Calculated properties

crystal  system  functional  remark  log10 of the reactive sticking coefficient at 300 °C, neglecting site blocking by the layer
surface reaction MoOF₄_ads → MoOF₃_ads + F_ads on Mo(110) with 10.7 × 10¹⁴ cm⁻² of preadsorbed O  slab cell with a surface area of 1.12 nm²  harmonic transition-state theory on optB88-vdW//rev-vdW-DF2  the same calculation in rev-vdW-DF2 missed its lab check on clean surfaces' barriers; the layer has a lower arrangement that the search missed; the layer rearranges into a higher form than its reference, and a lower one may exist  0.0